First-principles data

Compound  Symmetry  Functional  Crystal density [g cm⁻³]  Energy relative to competing phases [meV per atom]  Cohesive energy per atom [eV atom⁻¹]  DOS(EF) [per eV per atom]
CsTh2Te3  No. 194  r²SCAN  6.98  61  4.54  0.63